Crystal	Space group	Case	Functional	E_form [eV]
orthorhombic Bi2SiO5	Cmc21	point defect V_Bi⁰, Bi-rich	r2SCAN	6.2
Ca2SnO4	Pbam	neutral O vacancy, site 4h at 0.14 0.81 0.5, O-rich	r2SCAN	4.9
VSiP	C2/m	neutral Si vacancy, Si-rich	r2SCAN	0.5
orthorhombic ZrMnSi2	Immm	point defect V_Zr⁰, site 4i at 0 0 0.14, Zr-rich	r2SCAN	4.0
orthorhombic ZrTi2N4	Cmcm	point defect V_N⁰, site 4c at 0 0.46 0.25, N-rich	r2SCAN	0.9
orthorhombic InNbTeO5(TeO3)	Pca21	point defect V_Nb⁰, Nb-rich	r2SCAN	14.1
tetragonal La2RhIn8	P4/mmm	point defect V_La⁰, La-rich	r2SCAN	3.1
X1-Gd2SiO5	-	point defect V_Gd⁰, site 4e at 0.03 0.12 0.23, Gd-rich	r2SCAN	13.8
SrZnPF	P4/nmm	neutral Sr vacancy, Sr-rich	r2SCAN	5.5
hexagonal Rh7B3	P63mc	point defect V_Rh⁰, site 6c at 0.46 0.54 0.51, Rh-rich	r2SCAN	1.1
VFe5	P4/mmm	neutral Fe vacancy, site 1d at 0.5 0.5 0.5, Fe-rich	r2SCAN	2.3
NiSbS	P213	neutral Ni vacancy, Ni-rich	r2SCAN	1.2
monoclinic Ag2CO3	-	point defect V_Ag⁰, Ag-rich	r2SCAN	0.5
hexagonal La3TiSb5	P63/mcm	point defect V_Ti⁰, Ti-rich	r2SCAN+rVV10	2.6
tetragonal Mg3BN3	P4/mmm	point defect V_N⁰, site 1c at 0.5 0.5 0, N-rich	r2SCAN	2.9
HgZn2Se3	Cc	neutral Zn vacancy, site 4a at 0.0 0.42 0.0, Zn-rich	r2SCAN+rVV10	3.2
cubic La21Mn8C12Bi7	Fm-3m	point defect V_La⁰, site 4a at 0 0 0, La-rich	r2SCAN	1.0
monoclinic ordered Sc0.125Al0.875N	Cm	point defect V_Sc⁰, Sc-rich	r2SCAN	9.2
RbCu4Se3	P4/mmm	neutral Cu vacancy, Cu-rich	r2SCAN	0.2
hexagonal CoRu3	P-6m2	point defect V_Co⁰, Co-rich	r2SCAN	1.9
tetragonal Cu2InAlTe4	I-42m	point defect V_Cu⁰, Cu-rich	r2SCAN+rVV10	0.2
orthorhombic GeSe2	Ibam	point defect V_Ge⁰, Ge-rich	r2SCAN+rVV10	2.7
monoclinic Pb2CdTeO6	C2/c	point defect V_O⁰, site 8f at 0.16 0.05 0.85, O-rich	r2SCAN	2.6
tetragonal Ag3AsS4	I-42m	point defect V_S⁰, S-rich	r2SCAN	0.7